DFT results

Crystal & Symmetry & Case & Theory & Remark & Scandium-45 quadrupole coupling constant (QCC) [MHz] \\
\hline
wurtzite GaN & P63mc & Sc on Ga's site next to interstitial N, charge 0, spin 1/2, about C1 symmetry, nucleus: Sc with 5 N at 2.01 to 2.16 Å, part of the defect, 2.01 Å from the atom with the most spin & PBEsol on HSE06 geometries & not checked against measurements & 23.1 \\